DFT results

According to HSE06 on r2SCAN geometries, a Ga atom (bonded to 4 O at 1.82 to 1.88 Å) (the lower in coupling of 2 such) in amorphous In-Ga-Zn oxide (In:Ga:Zn = 2:3:1) (defect-free, quenched sample 8) (remark: such values missed their lab check; a learned potential made the glass) has a ⁷¹Ga C_Q of -16.1 MHz. According to DFT-r2SCAN, a Ga atom (bonded to 4 O and 1 H; to 5 O without the defect; 1.92 Å from the defect) at an O vacancy holding one H (charge +1; as H on metal; the missing O was bonded to 3 Ga; nearest metals Ga at 1.9 Å, Ga at 2.0 Å, Ga at 2.4 Å, Ga at 2.8 Å and Ga at 3.6 Å) in Ga2O3 in the amorphous state (remark: such values missed their lab check; a learned potential made the glass) has a ⁷¹Ga C_Q of 22.2 MHz and an asymmetry parameter η of the electric field gradient tensor of 0.23. According to LAK on r2SCAN geometries, a Ga atom (bonded to 4 O; 2.53 Å from the defect) at interstitial H (charge +1; as a hydroxyl; nearest metals Ga at 2.4 Å, Ga at 2.5 Å, Ga at 2.5 Å, Zn at 2.6 Å and In at 3.1 Å) in amorphous 1:3:2 indium-gallium-zinc oxide (remark: such values missed their lab check; a learned potential made the glass; the sign means little, as η is near 1) has a ⁷¹Ga C_Q of -20.5 MHz. At the DFT-r2SCAN level, a Ga atom (bonded to 4 O; 3.36 Å from the defect) at interstitial H (charge -1; as H on metal; nearest metals Zn at 1.7 Å, Ga at 1.7 Å, Ga at 3.2 Å, Ga at 3.3 Å and Ga at 3.4 Å) in amorphous GaZnO_x (Ga/Zn = 2/1) (remark: such values missed their lab check; a learned potential made the glass; usually not the lowest form at this charge; includes a lasting rearrangement of the glass) shows a ⁷¹Ga C_Q of 24.0 MHz and an asymmetry parameter η of the electric field gradient tensor of 0.54. According to DFT-r2SCAN, a Ga atom (bonded to 5 O at 1.87 to 2.11 Å) in amorphous InGaO_x (In/Ga = 1/5) (no defects, quench #5) (remark: such values missed their lab check; a learned potential made the glass; the sign means little, as η is near 1) has a ⁷¹Ga C_Q of 14.1 MHz and an asymmetry parameter η of the electric field gradient tensor of 0.95. According to HSE06 on r2SCAN geometries, a Ga atom (bonded to 5 O; 2.95 Å from the defect) at an O vacancy with one H 4.0 Å away (charge -1; as H on metal; the missing O was bonded to 2 Ga and 2 Zn; the metals nearest to the vacant site are Ga at 1.3 Å, Zn at 1.8 Å, Zn at 2.1 Å, Zn at 3.2 Å and Zn at 3.4 Å) in amorphous Ga-Zn oxide (Ga:Zn = 1:1) (remark: such values missed their lab check; a learned potential made the glass; metals trap two of the electrons) has a ⁷¹Ga C_Q of 21.8 MHz. At the HSE06 on r2SCAN geometries level, a Ga atom (bonded to 5 O; 3.84 Å from the defect) at an O vacancy holding two H (charge 0; as two H on metals; the missing O was bonded to 2 In, 1 Ga and 1 Zn; nearest metals Zn at 1.7 Å, Ga at 2.0 Å, In at 2.8 Å, In at 2.8 Å and In at 3.2 Å) in amorphous In-Ga-Zn oxide (In:Ga:Zn = 3:2:1) (remark: such values missed their lab check; a learned potential made the glass; includes a lasting rearrangement of the glass; the sign means little, as η is near 1) shows a ⁷¹Ga C_Q of -20.3 MHz. At the HSE06 on r2SCAN geometries level, a Ga atom (bonded to 4 O; 3.99 Å from the defect) at an O vacancy (charge +2; the missing O was bonded to 2 Ga and 1 Zn; nearest metals Ga at 2.1 Å, Ga at 2.4 Å, Ga at 2.8 Å, Ga at 3.0 Å and Zn at 3.2 Å) in amorphous In-Ga-Zn oxide (In:Ga:Zn = 1:4:1) (remark: such values missed their lab check; a learned potential made the glass) shows a ⁷¹Ga C_Q of -17.9 MHz.